According to PET-MAD-S 1.6 (machine-learned potential), chalcopyrite AgAlS2 (I-42d) has a ΔH_f of -0.93 eV per atom.

At the MS1 level, Pb3CdSn2S6 (C2/m) (remark: doubtful: it includes the strain energy of another functional's geometry) shows a ΔH_f of -0.42 eV per atom.

At the DFT-HSE06 level, In3BN2P2 (P3m1) shows a ΔH_f of 0.07 eV per atom.

At the AM05 level, Al2S3 (Cc) shows a ΔH_f of -0.96 eV per atom. Measurements on Al2S3 (P61) find a formation enthalpy of -172.9 kcal/mol (298 K, combustion microbomb calorimetry).

At the revTPSS level, Ca4PoTe3 (Pm-3m) shows a ΔH_f of -1.68 eV per atom.

At the PET-OMat-S (machine-learned potential) level, Ta3AgAu2 (C2/m) shows a ΔH_f of 0.08 eV per atom.

According to SevenNet-l3i5+D3(BJ) (machine-learned potential), Ca3MgF8 (Immm) has a ΔH_f of -3.87 eV per atom.

According to DFT (LDA), Sn3PtS4Se4 (P3m1) (remark: doubtful: it includes the strain energy of another functional's geometry) has a ΔH_f of -0.47 eV per atom.

At the DFT-PBEsol level, Cu2AgAlS4 (I-42m) shows a ΔH_f of -0.45 eV per atom.

At the SevenNet-0 (machine-learned potential) level, Pt2AgB (P-3m1) shows a ΔH_f of -0.12 eV per atom.

At the DFT-PBEsol level, RhPSe (P213) shows a ΔH_f of -0.71 eV per atom.

At the DFT-PBEsol level, Ga2AlP2N (Imm2) shows a ΔH_f of -0.51 eV per atom.

At the rev-vdW-DF2 level, TaTiZnGa (I-4m2) shows a ΔH_f of -0.22 eV per atom.

According to DFT (LDA), Y2InSbTe6 (Cm) has a ΔH_f of -0.80 eV per atom.

At the DFT-HSE06 level, ZrW2C (P63/mmc) shows a ΔH_f of 0.05 eV per atom.

At the DFT-r2SCAN level, BaAuGe (P63/mmc) shows a ΔH_f of -0.72 eV per atom.

According to SCAN+rVV10, TaIrNi (P63/mmc) has a ΔH_f of -0.56 eV per atom.

At the MACE-MPA-0 (machine-learned potential) level, BaIn2S2Se2 (Cccm) shows a ΔH_f of -1.06 eV per atom.

According to TM, Sn3PtS6Se2 (P3m1) (remark: doubtful: it includes the strain energy of another functional's geometry) has a ΔH_f of -0.50 eV per atom.

At the SevenNet-0 (machine-learned potential) level, Y2PdTe (R-3m) shows a ΔH_f of -1.12 eV per atom.

According to DFT (LDA), Ti2Pt3Ga (P4/mmm) has a ΔH_f of -0.81 eV per atom.

According to BEEF-vdW, TiTa2Si6 (C222) has a ΔH_f of -0.50 eV per atom.

At the r²SCAN+D3(BJ)-ATM level, Cu2GaAlTe4 (I-42m) shows a ΔH_f of -0.36 eV per atom.

At the DFT (LDA) level, MgBe3Se3Te (Pmm2) shows a ΔH_f of -0.75 eV per atom.

At the DFT-r2SCAN level, SnSi4O9 (C2) shows a ΔH_f of -2.68 eV per atom.

At the MACE-MPA-0 (machine-learned potential) level, IrCoZnGa (F-43m) shows a ΔH_f of -0.26 eV per atom.

At the PBEsol+D3 level, BaCa3Te4 (Pm-3m) shows a ΔH_f of -1.70 eV per atom.

At the RPA@r²SCAN level, PbSe (I4/mmm) shows a ΔH_f of -0.64 eV per atom. Measurements on PbSe (clausthalite, Fm-3m) find a formation enthalpy of -24.6 kcal/mol.

At the DFT-r2SCAN level, BaSrIrGa (R3m) shows a ΔH_f of -0.48 eV per atom.

According to DFT-r2SCAN, La3AuGa2 (P4/mmm) has a ΔH_f of -0.69 eV per atom.

According to mBEEF, KIBr (C2/m) has a ΔH_f of -1.39 eV per atom.

According to DFT-PBEsol, LiZn2GaAl (I-4m2) has a ΔH_f of -0.04 eV per atom.